First-principles data

Compound	Space group	Case	Method	Result
HfTi3Ge4	Pmmm	+1.12% shear strain between [100] and [010]	DFT-PBEsol	density of states within about 0.2 eV of the Fermi energy 0.551 states/eV per atom; total energy per atom referenced to zero strain 0.249 meV/atom; τ_shear 0.416 GPa
Al4 Cd1 In2 La1	P4/mmm, tetragonal	-	DFT-PBEsol	density of states within about 0.2 eV of the Fermi energy 0.349 states/eV per atom
Cr2 N5 Nb2 Ru1	Imm2, orthorhombic	-	DFT-PBEsol	density of states within about 0.2 eV of the Fermi energy 0.340 states/eV per atom; near-EF spin polarization -8.58 %; max. atomic spin moment ms 2.111 μ_B
Ge3 Pd2	P63/mmc, hexagonal	-	rev-vdW-DF2	density of states within about 0.2 eV of the Fermi energy 0.389 states/eV per atom